Calculated properties

Compound & Space group & experiment & Functional & Shear modulus [GPa] & Young's modulus [GPa] \\
\hline
triclinic Sc$_{5}$Te$_{4}$Se$_{4}$ & P$\bar{1}$ & - & DFT (r2SCAN) & 19 & 48 \\
trigonal Ti$_{5}$S$_{6}$ & P$\bar{3}$m1 & - & r2SCAN+rVV10 & 44 & 111 \\
orthorhombic SrLaNiCu$_{2}$ & Cmcm & - & DFT (r2SCAN) & 21 & 55 \\
orthorhombic MoGeSi & Pnma & - & DFT-LDA & 172 & 405 \\
tetragonal Au$_{3}$GaAl$_{8}$ & I4/mmm & - & DFT (r2SCAN) & 54 & 139 \\
TaWN2 & P-6m2 & - & DFT (r2SCAN) & 209 & 529 \\
orthorhombic hafnium diphosphide & Pnma & - & DFT (r2SCAN) & 94 & 229 \\
Zr3Ti3Pb2B & P-62m & - & DFT (r2SCAN) & 73 & 180 \\
orthorhombic K$_{2}$Au$_{2}$TiTe$_{4}$ & C222 & - & r2SCAN+rVV10 & 11 & 30 \\
rhombohedral Sc$_{6}$V$_{13}$C$_{18}$ & R$\bar{3}$ & - & DFT (r2SCAN) & 173 & 420 \\
cubic Ti$_{4}$Zn$_{2}$O & Fd$\bar{3}$m & - & DFT (r2SCAN) & 72 & 187 \\
Mg2Zr6N9 & Cmcm & - & DFT (r2SCAN) & 132 & 330 \\
tetragonal Sc$_{3}$ZrAs$_{4}$ & P4/mmm & - & DFT (r2SCAN) & 66 & 163 \\
LuAu3O6 & C2/m & - & DFT (r2SCAN) & 37 & 100 \\
monoclinic CsIn$_{2}$Te$_{4}$ & C2/m & - & r2SCAN+rVV10 & 8 & 20 \\
rhombohedral Ta$_{2}$BS$_{2}$ & R$\bar{3}$m & - & r2SCAN+rVV10 & 51 & 124 \\
orthorhombic copper manganite & Imma & - & r2SCAN+U & 59 & 158 \\
Ta2Co2GeSi & P21/m & - & DFT (r2SCAN) & 132 & 336 \\
rhombohedral ThMo$_{6}$Se$_{6}$S$_{2}$ & R$\bar{3}$ & - & r2SCAN+rVV10 & 55 & 139 \\
tetragonal LiZnGeVN$_{4}$ & I$\bar{4}$ & - & r2SCAN+rVV10 & 75 & 193 \\
tetragonal PZT 50/50 & P4mm & PbZr0.5Ti0.5O3 (alloy): shear modulus = 30 GPa (ceramic, sample possibly porous) & DFT (r2SCAN) & 47 & 123 \\
triclinic Cu$_{12}$Co$_{2}$Te$_{13}$ & P1 & - & DFT (r2SCAN) & 10 & 25 \\
orthorhombic In$_{4}$Se$_{5}$ & Pbcm & - & r2SCAN+rVV10 & 10 & 25 \\
Zn7Ga2 & P-31m & - & DFT (r2SCAN) & 12 & 33 \\